Simulation summary

Q: What does binary-encounter-Bethe (BEB) theory on Hartree-Fock orbitals with an ωB97M-V threshold give for gaseous Sn(OH)(dmamp) (name: (1-dimethylamino-2-methyl-2-propoxo)(hydroxo)tin) (remark: not checked against measurements)?
A: The peak total electron-impact ionization cross section is 24.2 Å² and the electron energy at the peak of the ionization cross section is 78 eV.

Task: estimate the HSE result for nitrogen substituting for oxygen (N_O) in monoclinic hafnia (space group P21/c, #14) (charge 0, spin 1/2, on the O site with 3 Hf at a mean 2.08 Å, about C1 symmetry, nucleus: Hf with 6 O at 2.04 to 2.23 Å and 1 N at 2.10 Å, 2.1 Å from the atom with the most spin) (remark: this charge is never the stable one).
Answer: net spin on the atom (in its Voronoi cell) -0.002 electrons, net s spin on the atom (in its PAW sphere) -0.001 electrons and net d spin on the atom (in its PAW sphere) -0.005 electrons

Q: What does harmonic transition-state theory on rev-vdW-DF2 give for the conversion of adsorbed CHCHCHCHC and adsorbed oxygen into adsorbed CHCCHCHC and adsorbed OH on Ni(111) (remark: this method missed its lab check on barriers; a much lower path may exist)?
A: The log10 of the forward rate constant in s⁻¹ (200 °C, per site at unit coverages) is -0.7, the log10 of the forward rate constant in s⁻¹ (300 °C, per site at unit coverages) is 1.8, the log10 of the forward rate constant in s⁻¹ (400 °C, per site at unit coverages) is 3.5 and the log10 of the backward rate constant in s⁻¹ (300 °C, per site at unit coverages) is 0.5.

Q: What does r2SCAN + transition-state theory with r2SCAN vibrations give for interstitial molybdenum (Mo_i) in Al8Mo3 (space group C2/m, #12) (lattice parameter β = 101 deg) (remark: this method missed its lab check on diffusion in compounds; its lowest form is Mo on Al's site plus Al interstitial; a lower path may exist; the path runs obliquely to this direction)?
A: The log10 of the defect's own diffusion coefficient in cm²/s at 300 °C (along c) is -12.4.

Task: estimate the rev-vdW-DF2 result for adsorbed NH2 on Mo(321) with preadsorbed F at 7.2 atoms/nm² (surface cell area 1.11 nm²).
Answer: net Bader charge on the adsorbate -0.48 e, work function change on adsorption -0.25 eV and highest harmonic wavenumber of the adsorbate 3384 cm-1

Task: estimate the rev-vdW-DF2 result for NH2 overlayer on Cu(111) (surface cell area 0.9 nm²) (remark: lies above a mixture of thinner and denser layers in rev-vdW-DF2).
Answer: work function (10.0 per nm²) 3.55 eV and mean Bader charge per adsorbate (10.0 per nm²) -0.45 e

Task: estimate the LAK on r2SCAN geometries result for an In atom (bonded to 6 O; 2.78 Å from the defect) at an O vacancy holding one H (charge -1; as H on metal; the missing O was bonded to 3 In and 1 Ga; nearest metals Ga at 1.6 Å, In at 2.2 Å, In at 2.4 Å, In at 2.5 Å and Ga at 3.4 Å) in amorphous In-Ga-Zn oxide (In:Ga:Zn = 2:1:2) (remark: such values missed their lab check, which had only other elements; a learned potential made the glass; it may ionize in a larger cell; metals trap two of the electrons, and in HSE06 such forms are almost never as stable as charge +1; includes a lasting rearrangement of the glass).
Answer: quadrupole coupling C_Q of ¹¹⁵In -207 MHz

Task: estimate the r²SCAN result for the (0001) intrinsic stacking fault with ...ABABCBCB... stacking in hafnium (space group P63/mmc, #194) (ε∥ = +2% (biaxial, in-plane, tension positive)) (remark: rough).
Answer: expansion normal to the fault 0.06 Å